Task: estimate the HSE06 result for Sn2Ge3Se2Te3 (space group R3m).
Answer: theoretical band gap 0.4 eV

Task: estimate the HSE06 result for P substituting for O (site 4 of 5) in LiHFeAsO5 (space group P-1) (1 in 20) (remark: not the ground state).
Answer: theoretical widest gap near the Fermi level 1.584 eV, theoretical gap between filled and empty levels 1.584 eV, net spin moment of the cell 19 μB and largest spin moment on one atom 4.291 μB

Q: What does HISS+SOC give for tetragonal YNi4Sb2(1 0 0) surface (space group #136) (11.1 Å thick film)?
A: The theoretical band gap is 0.0 eV.

Q: What does r2SCAN+rVV10 give for tetragonal AuCu3Al2 (space group #141)?
A: The theoretical band gap is 0.0 eV.

Q: What does r2SCAN+D3(BJ) give for a sheet of Sn2S2SeTe (space group Pm) (1 layer) (remark: doubtful)?
A: The electron affinity is 5.7 eV.

Q: What does r2SCAN give for the neutral hydrogen interstitial (H_i) in tetragonal Mg2Hf2Ti (space group #139) (25-atom host supercell)?
A: The density of states within about 0.4 eV of the Fermi level is 0.653 states/eV per atom.

Q: What does optB88-vdW give for neutral gold on the antimony site (Au_Sb) (site 3 of 3) in orthorhombic Au5Sb3 (space group #25) (32-atom host supercell) (remark: doubtful)?
A: The density of states within about 0.4 eV of the Fermi level is 0.346 states/eV per atom.

Task: estimate the HSE06 result for a substitutional tin impurity at the aluminum site (Sn_Al) (site 3 of 3) in monoclinic In3Al3P5Sb (space group #6) (1 in every 6 substituted).
Answer: theoretical gap between filled and empty levels 0.000 eV